| compound | space group | method | result |
|---|---|---|---|
| Ca2AuBi | P4/mmm | r2SCAN+rVV10 | colour CIELAB (L*) 87; colour CIELAB (a*) -2; colour CIELAB (b*) 20; colour CIELAB (C*) 20 |
| Ga1 Sb1 Se5 Sr2 | Cmc2₁ | r2SCAN+rVV10 | elastic constant (C11) 95.3 GPa; elastic constant (C12) 27.8 GPa; elastic constant (C13) 32.5 GPa; elastic constant (C22) 62.4 GPa; elastic constant (C23) 38.7 GPa; elastic constant (C33) 57.4 GPa |
| Y-Ag-Al compound Y₂Ag₂Al₃ | C2/m | r²SCAN | resistivity times mean free path along worst axis 30.1 ×10⁻¹⁶ Ω m² |
| Li₂Cu₂HfTe₄ (lithium copper hafnium telluride) | C2/m | r2SCAN+rVV10 | nearest neighbours (Cu–Te) 2.61 Å; nearest neighbours (Li–Cu) 2.73 Å; nearest neighbours (Hf–Te) 2.89 Å |
| Fe6RhPd | Cmmm | r²SCAN | nearest neighbours (Fe–Rh) 2.53 Å; nearest neighbours (Fe–Fe) 2.54 Å; nearest neighbours (Fe–Pd) 2.55 Å |
| O9 Sb1 V3 | Cc | r2SCAN shifted to the HSE06 gap | refractive index at long wavelengths 2.08; electronic permittivity 4.32; refractive index at 589 nm 2.20; birefringence at long wavelengths 0.091; birefringence at 589 nm 0.131; Abbe number 11 |
| As4 La5 N1 | I4 | r2SCAN+rVV10 | field gradient Vzz (As) -1.97 ×10²¹ V/m²; field gradient's asymmetry (As) 0.18; quadrupole coupling size (As) 14.8 MHz; highest NQR line (As) 7.45 MHz; field gradient Vzz (N) -1.28 ×10²¹ V/m²; field gradient's asymmetry (N) 0.00 |
| CaTiSe3 | P63/mmc | r2SCAN+rVV10 | field gradient Vzz (Ca) 0.97 ×10²¹ V/m²; field gradient's asymmetry (Ca) 0.00; quadrupole coupling size (Ca) 0.958 MHz; highest NQR line (Ca) 0.205 MHz; field gradient Vzz (Ti) -2.97 ×10²¹ V/m²; field gradient's asymmetry (Ti) 0.00 |
| Ge1 La5 Te4 | I4/m | r2SCAN+rVV10 | permittivity at 633 nm (ε1) 3.9; permittivity at 633 nm (ε2) 5.9 |
| Sc-Ni-Pt compound Sc₂NiPt₃ | Cmmm | r²SCAN | reflectance (450 nm) 55 %; reflectance (550 nm) 56 %; reflectance (633 nm) 55 %; reflectance (650 nm) 55 % |
| La-Ag-Al compound La₃Ag₂Al₇ | R-3m | r²SCAN | mean Bader charge (La) 1.22 e; mean Bader charge (Ag) -1.35 e; mean Bader charge (Al) -0.14 e |
| Cr-Rh-Pd-Pt compound CrRhPdPt | P4mm | r²SCAN | net magnetic moment 0.00 μB per atom |
| Ca₂Cu₂Si (calcium copper silicide) | C2/c | r²SCAN | absorption of a small sphere in water (400 to 700 nm) 24 μm²/μm³; absorption of a small sphere in water (700 to 1350 nm) 5.3 μm²/μm³ |
| Rb₂PuCl₅ (rubidium plutonium chloride) | Pnma | r2SCAN+rVV10 | elastic constant (C44) 19.0 GPa; elastic constant (C55) 8.4 GPa; elastic constant (C66) 14.8 GPa |
| CaCu2Si | R-3m | r²SCAN | volume 17.9 Å³ per atom |
| W-Pd-Pt compound WPd₄Pt₄ | I4/mmm | r²SCAN | states at the Fermi level 0.94 per eV per atom |
| Ba₃Al₂Si₄ (barium aluminum silicide) | C2/m | r²SCAN | mean Bader basin volume (Ba) 27.6 Å³; mean Bader basin volume (Al) 10.4 Å³; mean Bader basin volume (Si) 33.0 Å³ |
| Y₆MgS₈ (yttrium magnesium sulfide) | Fm-3m | r²SCAN | bulk modulus 87 GPa |
| B2 Fe5 Ge1 Nb2 | P4/mbm | r²SCAN | site moments (Nb) -0.03 μB |
| C₉H₁₈N₂O₂ | P-1 | r2SCAN+rVV10 shifted to the HSE06 gap | refractive index at long wavelengths 1.59; electronic permittivity 2.54; refractive index at 589 nm 1.61; birefringence at long wavelengths 0.139; birefringence at 589 nm 0.148; Abbe number 54 |
| C1 Ca2 Mo2 Si2 | C2/m | r²SCAN | permittivity at 633 nm (ε1) 7.3; permittivity at 633 nm (ε2) 17 |
| Ti-Co-Ir compound Ti₃CoIr₂ | Cmmm | r²SCAN | sizes of spin moments (with spin-orbit coupling, Co) 1.69 μB |
| YMn₆Sn₄Ge₂ (yttrium manganese tin germanide) | P6/mmm | r²SCAN | states at the Fermi level per eV per atom of its element (Y 4d) 0.45; states at the Fermi level per eV per atom of its element (Mn 3d) 0.69; states at the Fermi level per eV per atom of its element (Sn 5s) 0.027; states at the Fermi level per eV per atom of its element (Sn 5p) 0.28; states at the Fermi level per eV per atom of its element (Ge 4s) 0.021; states at the Fermi level per eV per atom of its element (Ge 4p) 0.22 |
| La2Ni4ZnSb3 | P-4m2 | r²SCAN | absorption of a small sphere in water (400 to 700 nm) 19 μm²/μm³; absorption of a small sphere in water (700 to 1350 nm) 8.3 μm²/μm³ |